* SnCdNaKS₄ (100) surface (I-4, No. 82), d_slab = 10.5 Å: r2SCAN meta-GGA specific surface energy 0.4 J/m^2
* Ti₃CN₂ (100) surface (P4/nmm, No. 129), d_slab = 4.5 Å: r2SCAN meta-GGA specific surface energy 3.4 J/m^2
* GaMg (11-20) surface (P-6m2, No. 187), d_slab = 4.7 Å: r²SCAN+SOC specific surface energy 0.7 J/m^2
* TiB (Pnma), (110) surface, 6.8 Å film: DFT (PBEsol) specific surface energy 3.5 J/m^2
* LaBa₈ (100) surface (I4/mmm, No. 139), d_slab = 19.0 Å: WC (remark: doubtful: it includes the strain energy of another functional's geometry) specific surface energy 0.6 J/m^2
* TiAuZn2 (Fm-3m), (110) surface, 4.4 Å film: PET-OMAD-S (machine-learned potential) specific surface energy 1.3 J/m^2
* Ni₂CeP₂ (100) surface (I4/mmm, No. 139), d_slab = 5.8 Å: HSE06 hybrid DFT (remark: doubtful: it includes the strain energy of another functional's geometry) specific surface energy 1.7 J/m^2
* FePt5 (P-62m), (10-10) surface, 16.5 Å film: SevenNet-0 (machine-learned potential) specific surface energy 1.6 J/m^2